## Σ9 (110) twist grain boundary in bcc W
r2SCAN results
minimum W-W distance: 2.57 Å